Simulation summary

Within HSE06 hybrid DFT, Fe substituting for Mn (5-fold site) in Mn3N2 (P4/mmm) (1 in 24) is found to have a net spin moment of the cell of 0.987 μB and a largest spin moment on one atom of 3.881 μB.

Neutral Tlᵢ in BaTlO₆I (P312, trigonal) (27-atom supercell, referenced to the pure elements) was studied in HSE06 hybrid DFT, where its defect formation energy equals 2.1 eV.